Simulation summary

Zr₃Sn₂S₈ [C2/m] / r²SCAN+rVV10 shifted to the HSE06 gap / long-wavelength limit of the optical refractive index n_∞: 3.26 / optical dielectric constant: 10.6 / 589 nm refractive index: 3.75 / long-wavelength refractive-index anisotropy: 0.391 / optical birefringence at 589 nm: 0.268 / optical absorption edge at 1 μm⁻¹ (direct transitions only): 1.40 eV
NH4Li(NH3)4PNH2S3·NH3 [P-1] / r²SCAN+rVV10 shifted to the HSE06 gap / long-wavelength limit of the optical refractive index n_∞: 1.74 / optical dielectric constant: 3.02 / 589 nm refractive index: 1.77 / long-wavelength refractive-index anisotropy: 0.083 / optical birefringence at 589 nm: 0.095 / Abbe number (ν_d): 32
SrB₁₂H₁₂ [P31c] / r²SCAN shifted to the HSE06 gap / long-wavelength limit of the optical refractive index n_∞: 1.80 / optical dielectric constant: 3.24 / 589 nm refractive index: 1.83 / long-wavelength refractive-index anisotropy: 0.002 / optical birefringence at 589 nm: 0.002 / Abbe number (ν_d): 40
CsSmCdSe₃ [Cmcm] / r²SCAN+rVV10 shifted to the HSE06 gap / long-wavelength limit of the optical refractive index n_∞: 2.32 / optical dielectric constant: 5.39 / 589 nm refractive index: 2.47 / long-wavelength refractive-index anisotropy: 0.118 / optical birefringence at 589 nm: 0.153 / Abbe number (ν_d): 11
(NH4)2MoS4 [Pnma] / r²SCAN+rVV10 shifted to the HSE06 gap / long-wavelength limit of the optical refractive index n_∞: 2.34 / optical dielectric constant: 5.49 / 589 nm refractive index: 2.66 / long-wavelength refractive-index anisotropy: 0.067 / optical birefringence at 589 nm: 0.129 / optical absorption edge at 1 μm⁻¹ (direct transitions only): 2.48 eV
C₁₄H₁₀BrNO₂ [P1̄] / r²SCAN+rVV10 shifted to the HSE06 gap / long-wavelength limit of the optical refractive index n_∞: 1.83 / optical dielectric constant: 3.35 / 589 nm refractive index: 1.88 / long-wavelength refractive-index anisotropy: 0.289 / optical birefringence at 589 nm: 0.323 / Abbe number (ν_d): 23
Rb3AuTe2 [R-3c] / r²SCAN+rVV10 shifted to the HSE06 gap / long-wavelength limit of the optical refractive index n_∞: 2.04 / optical dielectric constant: 4.15 / 589 nm refractive index: 2.18 / long-wavelength refractive-index anisotropy: 0.415 / optical birefringence at 589 nm: 0.543 / Abbe number (ν_d): 9.3
Na3Ag3CoCl8 [R-3m] / r²SCAN+U shifted to the HSE06 gap / long-wavelength limit of the optical refractive index n_∞: 1.75 / optical dielectric constant: 3.07 / 589 nm refractive index: 1.78 / long-wavelength refractive-index anisotropy: 0.015 / optical birefringence at 589 nm: 0.018 / Abbe number (ν_d): 41